Simulation summary

| Compound | Space group | Method | Result |
|---|---|---|---|
| cubic LaPtSb | F-43m | DFT-r2SCAN | cell volume per atom 27 Å³/atom |
| tetragonal RaPtH₃ | I4/mmm | r2SCAN+rVV10 | crystal density 9.76 g/cm³; cohesion energy 3.57 eV/atom |
| FeSbO4 | Cmmm | r2SCAN+U, at 300 K with vibrations | mean atomic volume at T = 300 K including lattice vibrations from r2SCAN with a Hubbard U correction 11.22 Å³/atom |
| Ti2B2C | Cmcm | DFT-r2SCAN | B0 266 GPa |